Simulation summary

half-Heusler PtYSb / r2SCAN+rVV10 / magnetic moment per atom: 0.00 μ_B/atom
HgAsO3 (space group P-31m) / DFT (r2SCAN) / magnetic moment per atom: 0.00 μ_B/atom
Au3Cs3Sb2 (space group R-3m, #166) / r2SCAN+rVV10 / magnetic moment per atom: 0.00 μ_B/atom
GaAcO (space group Cmcm, #63) / r2SCAN+rVV10 / magnetic moment per atom: 0.00 μ_B/atom
scheelite-type V2ThPbO8 (space group I-4, #82) / DFT (r2SCAN) / magnetic moment per atom: 0.00 μ_B/atom
BaAgTeF (space group P4/nmm) / r2SCAN+rVV10 / magnetic moment per atom: 0.00 μ_B/atom
Pb6Sn (space group R-3m) / r2SCAN+rVV10 / magnetic moment per atom: 0.00 μ_B/atom
K2Cr2O7 (space group Cm) / DFT (r2SCAN) / magnetic moment per atom: 0.00 μ_B/atom
SnLa3 (space group Pm-3m, #221) / DFT (r2SCAN) / magnetic moment per atom: 0.21 μ_B/atom
Co4CsP3 (space group P4mm, #99) / DFT (r2SCAN) / magnetic moment per atom: 0.00 μ_B/atom
CuLuSi (space group P6_3/mmc, #194) / DFT (r2SCAN) / magnetic moment per atom: 0.00 μ_B/atom
Pb6PdRb2 (space group P-62m, #189) / r2SCAN+rVV10 / magnetic moment per atom: 0.00 μ_B/atom